First-principles data

## Na3LuCl6 [R-3]
PBEsol results
static dielectric constant κ: 6.6

## Mg3BePo4 [P-43m]
PBEsol results
remark: doubtful
static dielectric constant κ: 10.3

## Ca2CdPAs [Cmc21]
PBEsol results
remark: doubtful
static dielectric constant κ: 17.7

## In6Al2PtO8 [Fm-3m]
PBEsol results
remark: doubtful
static dielectric constant κ: 15.1

## chalcopyrite CdSiAs2 [I-42d]
PBEsol results
remark: doubtful
static dielectric constant κ: 16.1

## CsRbSnBr6 [F-43m]
PBEsol results
remark: doubtful
static dielectric constant κ: 8.3